Simulation summary

| Compound | Symmetry | Case | Theory | Result |
|---|---|---|---|---|
| CdHg3O4 | Pm | - | HSE06+D3(BJ) | computed E_gap 1.50 eV |
| RuO2 | P42/mnm | (001) plane strained biaxially by -1.5% | PET-OMat-S (machine-learned potential) | E_strain 6.320 meV per atom; mean in-plane stress (negative in compression) -6.569 GPa |